Computed values

Q: What does HSE06 ΔSCF on r2SCAN+rVV10 geometries give for an F atom (bonded to Hf of the surface) of intact adsorbed ClF3 on a-HfO2 (6.7 F/nm²) (at a coverage of 0.84/nm²) (remark: its lab check passed, but had no case like this; one small patch, and a learned potential made the glass; the surface is metastable, as it has a lower form; partly dissociated, with a bond stretched by over 18%; at best metastable, as a reacted form is lower)?
A: The F 1s binding energy (referenced to the vacuum level of the adsorbate-free surface, calibrated to one measured line) is 689.54 eV.